{"compound": "rhombohedral rubidium gold iodide Rb₂AuI", "space_group": "R3̄m", "method": "HSE06", "calculated band gap [eV]": 3.50}
{"compound": "monoclinic rubidium thallium chromium chloride RbTl₂CrCl₆", "space_group": "P2₁/c", "method": "HSE06", "calculated band gap [eV]": 3.29}
{"compound": "monoclinic barium cerium copper sulfide Ba₂CeCu₂S₅", "space_group": "C2/m", "method": "HSE06", "calculated band gap [eV]": 1.32}
{"compound": "triclinic C₂₄H₂₃NO₅S", "space_group": "P1", "method": "HSE06", "calculated band gap [eV]": 3.07}
{"compound": "BaSb2F12", "space_group": "P-1", "method": "GW (G0W0@r2SCAN)", "calculated band gap [eV]": 9.89}
{"compound": "monoclinic thallium magnesium bromide Tl₂Mg₃Br₈", "space_group": "C2/m", "method": "HSE06", "calculated band gap [eV]": 4.61}
{"compound": "trigonal nickel iridium selenide Ni₃IrSe₈", "space_group": "P3̄m1", "method": "r2SCAN+rVV10", "calculated band gap [eV]": 0.00}
{"compound": "monoclinic Nd₂NI₃", "space_group": "C2/m", "method": "HSE06", "remark": "4f levels left out", "calculated band gap [eV]": 2.09}